Calculated properties

orthorhombic SrRuO3 by time-dependent r2SCAN -> main peak of electron energy loss by TDDFT 31.8 eV
LiVF3 (R3c) by r2SCAN+U -> bulk modulus 73 GPa
tetragonal Y3Bi2Te (yttrium bismuth telluride) (I4/mmm), (110) surface by r²SCAN -> work function 3.28 eV
orthorhombic MgSiN2 by PBEsol, of the electrons alone, at long wavelengths -> refractive index 2.102, birefringence 0.032
orthorhombic Mg2Pd5Te (magnesium palladium telluride) (Pbam) by r²SCAN -> bulk modulus 125 GPa
monoclinic RbIn2As2 (rubidium indium arsenide) (C2/m), (11-1) surface by r2SCAN+rVV10 -> work function 3.69 eV
orthorhombic BaY2O4 (barium yttrium oxide) (Pnma) by r2SCANh (remark: without LO-TO splitting) -> highest zone-center phonon 581 cm⁻¹
CdZn2Te3 (Cc), (101) surface by r2SCAN+rVV10 -> surface energy 0.41 J/m²
monoclinic Nb8TlC4 (niobium thallium carbide) (C2/m) by r²SCAN -> bulk modulus 206 GPa
LuIn2Sn (P4/mmm) by r²SCAN -> calculated band gap 0.00 eV
cubic CdS (F-43m), carriers: holes, per-atom: 0.1 by r²SCAN -> superconducting temperature with 0.1 holes per atom in r2SCAN 0.0 K, superconducting temperature by anisotropic theory with 0.1 holes per atom in r2SCAN 0.0 K, electron-phonon coupling λ with 0.1 holes per atom in r2SCAN 0.16, logarithmic mean energy of the phonons that couple with 0.1 holes per atom in r2SCAN 8.4 meV
GdNiGa3 (I4mm) by r²SCAN -> calculated band gap 0.00 eV
orthorhombic Al2SiTe (Pna21) by r2SCAN+rVV10 -> shear modulus 32 GPa, Young's modulus 81 GPa
tetragonal BeAl2S4 (beryllium aluminum sulfide) (I-4), (100) surface by r²SCAN -> ionization energy 6.55 eV
hexagonal Pd2AsTe (P-6m2) by r²SCAN -> spin polarisation of the current, negative for the minority spin 0.00 %, lowest plasma frequency of any direction 5.65 eV, highest plasma frequency of any direction 6.23 eV, resistivity times mean free path 11.0 10⁻¹⁶ Ω m², resistivity times mean free path, along the best axis 10.0 10⁻¹⁶ Ω m², resistivity times mean free path, along the worst axis 11.6 10⁻¹⁶ Ω m²
tetragonal MnIr2 intermetallic (I4/mmm) by r2SCAN+rVV10 -> largest atomic moment 3.34 μB, magnetisation 0.00 T, size of the spin polarisation at Fermi level 0.00 %, lead of parallel spins over the best other order -219 meV per magnetic atom
Ca4FeAl5Si6O24(OH)2 (Pm) by r2SCAN+U -> lowest optical vibration at Γ 66 cm⁻¹
monoclinic ErBO3 (C2/c) by Meep, on r2SCAN with the gap of HSE06 -> wire-grid extinction ratio at 193 nm -0.1 dB, wire-grid transmittance at 193 nm 96 %
lautite (CuAsS) (Pnma) by r²SCAN -> shear modulus 34 GPa, Young's modulus 90 GPa
monoclinic BaBe(PO4)F (Cc) by MPB, on r2SCAN with the gap of HSE06 -> least pitch of two waveguides at 1310 nm 4213 nm
trigonal Mg2ZnAs2 (magnesium zinc arsenide) (P3m1), (11-20) surface by r2SCAN+rVV10 -> surface energy 0.90 J/m²
orthorhombic Ca2Pt3Sn5 intermetallic (Cmc21) by r²SCAN -> formation energy -0.77 eV per atom
tetragonal Sr4In2N (strontium indium nitride) (I41/amd) by r²SCAN -> density 4.69 g/cm³, energy above competing phases -23 meV/atom, cohesive energy 3.04 eV/atom, states at Fermi level 0.42 per eV per atom; vs measured: density = 4.69 g/cm³ (tetragonal, calculated from X-ray cell)
tetragonal Sr2CoAl8 intermetallic (P4/mmm) by r²SCAN -> formation energy -0.07 eV per atom